formula	space group	theory	result	expt.
C14 TaCo2	P63/mmc	r2SCAN	lattice constant a 4.711 Å; lattice constant c 7.707 Å; density 13.40 g/cm³; mean distance to the nearest neighbour 2.482 Å; shortest distance from Co to its first shell of neighbours 2.346 Å; longest distance from Co to its first shell of neighbours 2.365 Å	a = 4.797, c = 7.827 Å (α, MgZn2 type, X-ray diffraction); TaCo2 (α, MgZn2 type, P63/mmc): density = 12.73 g/cm³ (X-ray density, X-ray diffraction)
Pd4Au5	I4/mmm	EAM (force field)	lowest optical phonon at the zone centre (negative if imaginary) 77.37 cm⁻¹	-